HSE06 on r2SCAN geometries gives an H atom (neighbours Ga at 1.90 Å (which has 4 O), In at 1.97 Å (5 O); nearest O at 2.48 and 2.61 Å) at an O vacancy holding one H (charge +1; as H on metal; the missing O was bonded to 1 In and 2 Ga; nearest metals Ga at 1.9 Å, Ga at 2.1 Å, In at 2.3 Å, Zn at 2.8 Å and Zn at 3.1 Å) in amorphous InGaZnO4 (remark: such values missed their lab check, which had only other elements; a learned potential made the glass; includes a lasting rearrangement of the glass) a NQCC C_Q for ²H of 0.047 MHz and an asymmetry ηQ of the quadrupole coupling tensor of 0.20.